HSE gives HfPbO4 in Cmmm (on the lattice of HfSnO4) a calculated smallest direct gap of 3.189 eV.
PET-OMat-S (machine-learned potential) gives Hg2Cd3S2Te3 in R3m, #160 a lowest optical phonon at the zone centre (negative if imaginary) of 15.75 cm⁻¹.